DFT results

Calculations on Sr2In3Sn2 in C2/m, monoclinic with r2SCAN meta-GGA yield a mean imaginary dielectric constant ε₂ due to interband transitions at wavelengths of 800 to 2500 nm of 34.
With r2SCAN meta-GGA, we obtain for La2Ni3Si in P63/mmc, hexagonal a CIELAB lightness of 81, an a* (CIELAB colour) of -1, a color parameter b* of 1 and a CIELAB chroma of 2.
Calculations on KFeGe2O6 in C2/c, monoclinic with r²SCAN+U yield a minimum Ge–O interatomic distance of 1.73 Å, a minimum Fe–O interatomic distance of 1.98 Å and a minimum K–O interatomic distance of 2.65 Å.
With r²SCAN+rVV10, we obtain for Sn2SbSe in P4/mmm a minimum Sn–Sb interatomic distance of 3.01 Å and a minimum Sn–Se interatomic distance of 3.01 Å.